{"formula": "Y2Ir5P2", "sg": "P4/mmm", "xc": "r²SCAN", "formation energy [eV per atom]": -0.97}